## ordered Y₃AsTe₀.₅S₁.₅ in C2/m, monoclinic
DFT-r2SCAN results
field gradient Vzz (As): 1.45 ×10²¹ V/m²
field gradient's asymmetry (As): 0.47
quadrupole coupling size (As): 10.9 MHz
highest NQR line (As): 5.64 MHz
field gradient Vzz (Te): 3.07 ×10²¹ V/m²
field gradient's asymmetry (Te): 0.33

## Ba4PuNb3O12 in Im-3m
DFT-r2SCAN results
magnetisation: 0.27 T
spin polarisation at Fermi level: 64 %

## LaAuAl₅ in P4/mmm, tetragonal
DFT-r2SCAN results
states at Fermi level with spin-orbit coupling: 0.28 per eV per atom

## WCo₃ in Pmmn, orthorhombic
DFT-r2SCAN results
plasma frequency: 2.58 eV
rms Fermi velocity: 2.18 ×10⁵ m/s
resistivity times mean free path: 17.8 ×10⁻¹⁶ Ω m²
lowest plasma frequency: 2.27 eV
highest plasma frequency: 2.85 eV
resistivity times mean free path along best axis: 14.8 ×10⁻¹⁶ Ω m²

## Pd₆CuAg in P4/mmm, tetragonal
DFT-r2SCAN results
bulk modulus: 167 GPa

## Y3Cu6Sn5 in Immm
DFT-r2SCAN results
electrons per atom (filled shells, Y 4d): 2.2
band centre from the Fermi level (filled shells, Y 4d): -2.50 eV
electrons per atom (filled shells, Cu 3d): 9.7
band centre from the Fermi level (filled shells, Cu 3d): -3.37 eV
electrons per atom (filled shells, Sn 5s): 1.4
band centre from the Fermi level (filled shells, Sn 5s): -8.01 eV

## Ca₃SbBr₃ in Pm3̄m, cubic
r2SCAN+rVV10 results
volume: 31.9 Å³ per atom

## RbAg₂F₄ in C2/c, monoclinic
DFT-r2SCAN results
field gradient Vzz (Rb): 4.01 ×10²¹ V/m²
field gradient's asymmetry (Rb): 0.59
quadrupole coupling size (Rb): 12.9 MHz
highest NQR line (Rb): 6.84 MHz

## Hf₂CoAs₂ in P6₃/mmc, hexagonal
DFT-r2SCAN results
unscreened plasma energy of free electrons: 2.77 eV
least unscreened plasma energy over polarisations: 2.43 eV
lowest plasmon: 19.88 eV
sunlight absorbed by an opaque piece: 46 %
daylight through a 10 nm film: 22 %
width of hyperbolic range: 0.00 eV

## Mg₄AuGa₃ in P4/mmm, tetragonal
DFT-r2SCAN results
field gradient Vzz (Mg): -0.39 ×10²¹ V/m²
field gradient's asymmetry (Mg): 0.09
quadrupole coupling size (Mg): 1.89 MHz
highest NQR line (Mg): 0.565 MHz

## Sr₃Co₃N₅ in P1̄, triclinic
DFT-r2SCAN results
bulk modulus: 107 GPa

## Pd3RhTe8 in C2/m
r2SCAN+rVV10 results
reflectance (450 nm): 67 %
reflectance (550 nm): 69 %
reflectance (633 nm): 69 %
reflectance (650 nm): 69 %